Calculated properties

otherwise H-covered Si(001) with a (2×1) reconstruction, reaction Cl* + H* → HCl(g) (recombinative desorption) at facing atoms of two dimer rows (Ge-Cl and Ge-H), lateral cell area of 2.36 nm² by RPBE//r²SCAN+rVV10 (remark: not checked against measurements; a state with two lone dangling bonds may have a lower, spin-polarized form) → energy change of reaction, final state = separated products 2.00 eV
isolated K⁰–Rb⁰ atom pair, most stable electronic state found within the spin-unrestricted approach by scalar-relativistic r²SCAN → expectation value of the total spin-squared operator S² at r = 1.2 Å 2.24, expectation value of the total spin-squared operator S² at r = 1.3 Å 0.00, expectation value of the total spin-squared operator S² at r = 1.4 Å 0.00, expectation value of the total spin-squared operator S² at r = 1.5 Å 0.00, expectation value of the total spin-squared operator S² at r = 1.6 Å 0.00, expectation value of the total spin-squared operator S² at r = 1.8 Å 0.00
alpha-quartz SiO2 (P3221, #154), Li_i center, charge +1, atom: Si with 4 O at 1.59 to 1.64 Å and 1 Li at 2.55 Å, 2.6 Å from the defect by PBEsol ΔSCF on r²SCAN geometries (remark: such values missed their lab check; the frozen core may make Si's shifts 10 to 20% too large) → Si 2p BE shift vs. pristine crystal 1.19 eV
the gas-phase insertion SiHCl3 + SiH2 → SiH3SiCl3 by PBE0-D3(BJ)//ωB97X-D3(BJ) → enthalpy of reaction at 298 K -250.1 kJ mol⁻¹
one H2 molecule on free-standing graphene with a six-atom hole (one ring), in its physisorption well by r²SCAN+rVV10 (remark: the molecule can also react with the sheet) → d(COM–sheet mid-plane) 2.30 Å, COM-to-defect-center distance projected onto the sheet plane 0.55 Å, acute angle between the molecule's axis and the sheet's normal 8 degrees, net molecular charge (Bader) -0.01 e, d_min(H_mol–C_sheet) 3.09 Å, H-H bond length in the molecule 0.744 Å
non-crystalline Al2O3 with 7.2 OH groups per square nanometre and Mo(NMe2)3 grafted onto O by amine elimination between Mo(NMe2)4 and a surface O-H group, H2 adsorbed, slab cell with a surface area of 1.11 nm² by ωB97M-V//r²SCAN+rVV10 (remark: not checked against measurements; a structure isn't fully relaxed; its electronic state is in doubt; one patch of a glass that a learned potential made; the precursor's own reaction is doubtful; the slab has a lower form) → adsorption energy for molecular (undissociated) adsorption, negative if favourable -0.09 eV
clean Ge(001)-2×1, reaction BH3(g) → BH2* + H* (dissociative adsorption; BH2 goes to the Ge atom and H to the Sn atom) at neighbouring atoms of two dimers in one row (bare Ge and bare Sn), 2.56 nm² cell by RPBE//r²SCAN+rVV10 (remark: not checked against measurements) → energy of adsorption before reaction, with negative values for bound states -0.88 eV, E_rxn (product vs. separated reactants) -0.11 eV, product energy referenced to the separated reactants, at the energetically preferred site found -0.68 eV
SiCl3 adsorbed on Ir(111) by rev-vdW-DF2 → net charge of the adsorbed species by Bader analysis 0.34 e, Δφ on adsorption at 1.03 nm² per adsorbate -0.02 eV, top harmonic vibrational frequency of the adsorbed species 523 1/cm
amorphous Si3N4 film surface with NH2 and NH site densities of 4.3 and 4.3 nm⁻², respectively, reaction N-H* + HfCp(NMe2)3 → N-Hf(C5H5)(NMe2)2* + HNMe2 (HfCp(NMe2)3 = (cyclopentadienyl)tris(dimethylamido)hafnium) at a full inhibitor layer of methanesulfonic acid (bound by MeSO3H + NH2* → CH3SO3* + NH3; 3.4 per nm²), less one molecule per cell,, slab cell with a surface area of 1.16 nm² by optB88-vdW//r²SCAN+rVV10 (remark: not checked against measurements; its edge-sharing tetrahedra may be unusually reactive; one patch of a glass that a learned potential made; the slab has a lower form) → overall energy change of reaction from isolated reactants to isolated products 0.21 eV
a-Al2O3/a-InGaZn4O7 stack, O atom (bonded to 2 Al at 1.78 to 1.81 Å and 1 Zn at 2.20 Å; 4.1 Å from the defect's centre; 0.6 Å into the amorphous Al2O3 from the interface) at an O vacancy with 2 N in place of 2 O beside it (charge +3; spin moment 1 μB; 1.3 Å into the amorphous Al2O3 from the interface) in a stack by PBEsol ΔSCF on HSE06 geometries (remark: atoms' shifts narrowly missed their lab check; one small model of the interface; the mean of any spin-split line; includes a wider rearrangement of the stack; atoms move off their sites; includes this model's interface dipole) → EB − ⟨EB⟩ for O 1s (average taken inside the amorphous InGaZn4O7 without the defect) 0.83 eV
gaseous InMe2(OSiH3)⁻, doublet, anion of: dimethyl(siloxo)indium by ωB97X-D3(BJ) → zero-point vibrational energy (ZPVE) 2.667 eV
intralayer interstitial Cr in free-standing monolayer WS2 (2H phase) by HSE06 → favored charge state with the Fermi energy at the gap centre 0.00 e, stable charge state, max. 1 e, lower limit of the stable charge-state range -1 e